[hybrid DFT (HSE06)] In4CdP4S (#160): calculated VBM–CBM gap = 1.27 eV
[hybrid DFT (HSE06)] K3ScCl6 (R-3), +1.6% uniaxial strain along [0001]: cell volume per atom = 31.4 Å3/atom
[DFT-PBEsol] Ni3AgAu2In6 (R-3), +1.5% biaxial strain in the (0001) plane (remark: without LO-TO splitting): highest Γ-point phonon frequency = 235 cm⁻¹
[WC] AlB2-type HfB2 (P6/mmm), +3% uniaxial strain along [11-20]: DOS within ~0.2 eV of EF = 0.100 states/eV per atom
[DFT-PBEsol] Al5NP4 (#82): cell volume per atom = 17.9 Å3/atom
[DFT (r2SCAN)] PbSr3Te4 (#123): CBM effective mass = 0.18 m₀
[DFT (LDA)] fluorite-type NiSi2, +2.25% (110) biaxial strain, out-of-plane dimension fixed: DOS within ~0.2 eV of EF = 0.309 states/eV per atom, Fermi-surface average of vF = 6.818 10⁵ m/s, E_strain = 14.12 meV per atom, mean in-plane stress σ∥ (positive = tensile) = 7.398 GPa
[DFT (r2SCAN)] Ru7Ta (#187): DOS within ~0.2 eV of EF = 0.839 states/eV per atom